Calculated properties

We ran hybrid DFT (HSE06) on the neutral platinum vacancy (V_Pt) (13-fold site) in Pt2PdGe (Fmmm, no. 69) (32-atom simulation cell) and found that its DOS within ~0.4 eV of E_F is 0.244 states/eV per atom.
When alpha-Ta2C (P-3m1) is calculated with DFT (LDA), the DOS within ~0.4 eV of E_F is 0.305 states/eV per atom.
We ran DFT-PBEsol on the (110) surface of ScRhCoIn (F-43m, no. 216) (film 11.0 angstroms in thickness) (remark: doubtful) and found that its DOS within ~0.2 eV of E_F is 0.625 states/eV per atom.
We ran PET-MAD-S 1.6 (machine-learned potential) on Ca2MgIn3Zn8 (P-4m2, no. 115) and found that its highest Gamma-point phonon wavenumber of the calculated cell is 302.6 1/cm.
We ran r²SCAN+D3(BJ)-ATM on a neutral In-on-As antisite (site 2 of 3) in InGa7P5As3 (Cm) (32-atom cell, from the pure elements) (remark: doubtful) and found that its ΔE_f is 2.51 eV.
When SrMg8Ir4 (I4/mmm, no. 139) is calculated with DFT-PBEsol, the DOS within ~0.4 eV of E_F is 0.696 states/eV per atom.
We ran SevenNet-0 (machine-learned potential) on neutral fluorine in an interstitial position (F_i) in Ba3Nb2TiO9 (P-3m1, no. 164) (30 atoms per supercell, pure elements as reference) and found that its ΔE_f is -1.44 eV.
We ran hybrid DFT (HSE06) on La6RhSn2 (P-62m, no. 189) (remark: doubtful: it includes the strain energy of another functional's geometry) and found that its formation energy from the elements is -0.69 eV per atom.
We ran hybrid DFT (HSE06) on the (010) surface of Zr2Ti3Ge4 (P21/c, no. 14) (film 3.4 angstroms in thickness) (remark: doubtful: it includes the strain energy of another functional's geometry) and found that its specific surface energy is 2.18 J m⁻².
We ran PET-MAD-S 1.6 (machine-learned potential) on the neutral platinum vacancy (V_Pt) (site 3 of 3) in PdPt3Ge2 (Pmc21, no. 26) (24 atoms per supercell, pure elements as reference) (remark: doubtful: it relaxed to a cell whose proportions differ from the given one's by over 8%) and found that its ΔE_f is 0.53 eV.
We ran WC on the (110) surface of NbWGe4 (C2/m, no. 12) (film 12.4 angstroms in thickness) and found that its work function Φ is 4.75 eV.
We ran hybrid DFT (HSE06) on the (110) surface of rock-salt barium polonide (film 10.0 angstroms in thickness) and found that its calculated bandgap energy is 2.10 eV.
We ran DFT-PBEsol on niobium indium carbide MAX phase and found that its a-axis length is 3.158 Å and its cell length c is 14.33 Å. In experiments on Nb2InC (P63/mmc), a = 3.17, c = 14.37 Å.
When an indium-on-silicon substitution (In_Si) in Sc4Ga3Si (Pmm2, no. 25) (1/4 substitution) is calculated with DFT-PBEsol, the DOS within ~0.4 eV of E_F is 0.765 states/eV per atom.
We ran PET-MAD-S 1.6 (machine-learned potential) on the (10-10) surface of BaCa3Pd (P63/mmc) (7.0 Å film) and found that its specific surface energy is 0.37 J m⁻².
When Sr2UNiO6 (Fm-3m, no. 225) is calculated with DFT (r2SCAN), the net spin moment is 0.20 μ_B/atom.
We ran DFT (LDA) on the (110) surface of CoNi3Cu2 (P4mm, no. 99) (film 5.2 angstroms in thickness) and found that its work function Φ is 5.01 eV.
We ran DFT-PBEsol on Sc2CuSe (Cmcm, no. 63) and found that its formation energy from the elements is -0.97 eV per atom.
We ran TASK on a two-dimensional (2D) nanosheet of MgCdI4 (P2/m, no. 10) (2 monolayers) and found that its ionisation energy is 6.78 eV.
When the neutral sulfur vacancy (V_S) (site 5 of 5) in Mg3Cd3S5Te (Cm, no. 8) (36 atoms per supercell, pure elements as reference) is calculated with DFT (LDA) (remark: doubtful: it includes the strain energy of another functional's geometry), the ΔE_f is 3.75 eV.
When the (11-20) surface of CaCuSb (P63/mmc, no. 194) (film 8.8 angstroms in thickness) is calculated with DFT-PBEsol, the conduction band minimum below the vacuum level is 3.23 eV.
We ran DFT (r2SCAN) on the (11-20) surface of potassium azide (R-3m, no. 166) (film 10.3 angstroms in thickness) and found that its specific surface energy is 0.19 J m⁻².
We ran hybrid DFT (HSE06) on the (100) surface of rubidium bisulfide (Cmcm, no. 63) (film 4.9 angstroms in thickness) and found that its conduction band minimum below the vacuum level is 1.22 eV.
When the (100) surface of Hf4ZrC2N3 (C2/m) (4.7 Å film) is calculated with HSE12, the work function Φ is 4.19 eV.